## ScSe2S [Cmcm]
r²SCAN+rVV10 results
mass per unit volume: 4.86 g cm⁻³
energy relative to the most stable decomposition products: 95 meV per atom
atomisation energy per atom: 4.41 eV per atom
total DOS at the Fermi energy: 0.14 per eV per atom

## Ca7MgNb16O32 [Cm]
r²SCANh results
formation energy per atom: -2.91 eV per atom

## Cu2Nb8O21 [C2/m], (010) surface
r2SCAN results
remark: may be polar
surface energy γ: 0.81 J m-2

## C6ON4 [P21/c], (011) surface
r²SCAN+rVV10 results
surface energy γ: 0.18 J m-2